HSE06 on r²SCAN geometries predicts that an O atom (bonded to 4 In at 2.08 to 2.32 Å) in amorphous In2O3 (defect-free, quenched sample 4) (remark: such values missed their lab check; a learned potential made the glass) has a ¹⁷O quadrupole coupling C_Q (eQV_zz/h) of -2.31 MHz.
HSE06 on r²SCAN geometries gives an In atom (bonded to 6 O; 3.94 Å from the defect) at interstitial H (charge -1; as a hydroxyl; nearest metals Ga at 2.5 Å, In at 2.8 Å, Zn at 2.8 Å, Zn at 3.2 Å and Ga at 3.3 Å) in a-InGaZnO (In:Ga:Zn = 3:1:2) (remark: such values missed their lab check, which had only other elements; a learned potential made the glass; it may ionize in a larger cell; metals trap two of the electrons, and in HSE06 such forms are almost never as stable as charge +1) a nuclear quadrupole interaction constant C_Q(¹¹⁵In) of 260 MHz.
rev-vdW-DF2 gives CH2NH2* → CH2NH* + H* on Hf/N-terminated HfN(100) (remark: the program warned about an electronic state; the barrier may be too low, as DFT didn't follow the whole path) a N-H separation at the saddle point for the dissociating bond of 1.49 Å, an imaginary frequency of the transition state (magnitude, rigid slab) of 551 1/cm, a net QTAIM charge on the adsorbate in the transition state of -0.70 e and a ZPE difference between transition state and initial state of -0.17 eV.
harmonic transition-state theory on RPBE//rev-vdW-DF2 gives TiCl3* → TiCl2* + Cl* on C49 TiSi2(021) (Si-terminated, a < c < b setting) (remark: the surface itself rearranges) a lg(k_fwd/s⁻¹) at 200 °C of 12.0, a lg(k_fwd/s⁻¹) at 300 °C of 12.2, a lg(k_fwd/s⁻¹) at 400 °C of 12.3 and a log10 of the reverse rate coefficient in s⁻¹ per surface site at 300 °C, for unit coverages of the reacting species of 8.3.
PBE0-D3(BJ)//ωB97X-D3(BJ) gives the gas-phase dissociative electron attachment e⁻ + Ag(CO) → Ag⁻ + CO (remark: not checked against measurements) a thermodynamic threshold energy at 0 K of -1.01 eV.
r²SCAN-D4//ωB97X-D3(BJ) gives the gas-phase dissociative electron attachment e⁻ + Ge(SH)4 → Ge(SH)3⁻ + SH (remark: not checked against measurements) a thermodynamic threshold energy at 0 K of 0.21 eV.
PBEsol gives polar orthorhombic ZrO2 (space group Pca2₁) ((001) film at -3% biaxial strain, uniform polarization reversal with oxygen crossing the cation planes, through Pbcm) (remark: the same calculation in r2SCAN+rVV10 missed its lab check; real films switch at far lower fields) an intrinsic switching field from the maximum slope of the energy path, forward of 13.9 MV/cm and an intrinsic coercive field for backward switching, from the steepest slope of the energy path of 13.9 MV/cm.
HSE06 (relaxed in HSE06) predicts that F occupying the oxygen site in amorphous 1:3:6 In-Ga-Zn oxide (at an O site originally bonded to Ga at 1.83 Å, Zn at 2.04 Å, In at 2.13 Å) (remark: a learned potential made the glass; not checked against measurements; one site in one model) has an O-vacancy filling reaction energy vs. ½F2 (q_empty = 0, q_filled = +1, E_F at CBM, favorable below zero) of -4.36 eV and an O-vacancy filling reaction energy vs. ½F2 (q_empty = +2, q_filled = +1, E_F at CBM, favorable below zero) of -4.37 eV.
r2SCAN gives aluminum–yttrium co-doped tetragonal Hf0.5Zr0.5O2 (P42/nmc), on 3.12% and 3.12% of cation sites respectively, with 1.56% of O sites vacant as compensation (stress-free, one quasi-random Hf15Zr15AlYO63 cell) (remark: not checked against measurements; the tetragonal cell is distorted, and is tetragonal only on average) an ε_∞ (mean) of 4.79.
ωB97M-V without VV10//ωB97X-D3(BJ) gives gaseous PCl5 (name: phosphorus pentachloride) a permanent electric dipole moment of 0.00 D and an orientationally averaged static electronic polarizability of 14.3 Å3.
r2SCAN predicts that the hydrogen-arsenic pair (H_i–As_Si) in quartz (silica) [P3221, no. 154] (charge 0, C1 symmetry, local vibrational mode: the highest of 4, mainly a stretch of O-H) has a kinetic energy distribution (KED) fraction for the H atom in the defect of 0.94, a fractional contribution to the kinetic energy of the mode from one oxygen atom located 0.97 Å from the defect hydrogen of 0.06 and an angle of the mode eigenvector to the crystallographic c axis at the defect's hydrogen atom of 38 deg.
ωB97M-V//ωB97X-D3(BJ) gives the gas-phase ion-pair formation e⁻ + InMe(OH) → InMe⁺ + OH⁻ + e⁻ (remark: not checked against measurements) a thermodynamic threshold energy at 0 K of 8.14 eV.
B2GP-PLYP-D3(BJ)//ωB97X-D3(BJ) predicts that the Cl-loss channel forming CoClBr⁻ in DEA to gaseous CoCl2Br (remark: not checked against measurements) has a thermodynamic threshold energy at 0 K of -1.09 eV.
CCSD(T)//ωB97X-D3(BJ) gives dissociative ionization of gaseous OCH2CF3 by electron impact to give CF3 + HCHO⁺ + 2 e⁻ (parent molecule: 2,2,2-trifluoroethoxyl radical) (remark: not checked against measurements) a thermodynamic threshold energy at 0 K of 11.62 eV.
optB88-vdW//r²SCAN+rVV10 gives the reaction MoO2Br2 → MoO2Br* + Br* at a full inhibitor layer of bis(dimethylamino)dimethylsilane (bound by SiMe2(NMe2)2 → SiC4H12N* + C2H6N*; 1.1 per nm²), less one molecule per cell, on clean TiN(100) surface (1.78 nm² cell) (remark: not checked against measurements; its electronic state is in doubt) a TS energy relative to separated reactants of -3.93 eV, an activation barrier from the adsorbed state of 0.66 eV, a ΔE_TS = E_TS(with inhibitor) − E_TS(without inhibitor), best site on each surface of -0.22 eV and a reaction energy from the separated reactants to the adsorbed products of -4.07 eV.
r2SCAN predicts that an In atom (neighbours O at 2.06, 2.08, 2.15, 2.31 and 2.35 Å; nearest metal Zn at 2.94 Å; 5.23 Å from the defect) at an O vacancy (charge +1; the missing O was bonded to 2 In and 3 Zn; nearest metals Zn at 1.9 Å, In at 2.2 Å, Zn at 2.4 Å, Zn at 2.6 Å and In at 2.6 Å) in In-Zn-O in the amorphous phase (In:Zn at. ratio 1:1) (remark: a learned potential made the glass; it may ionize in a larger cell; this form is never the stable one in HSE06) has an atomic s spin population ρ_s in the PAW sphere of 0.003 electrons, a p-orbital spin population in the atom's PAW sphere of 0.001 electrons and a local d spin magnetization in the PAW sphere of 0.000 electrons.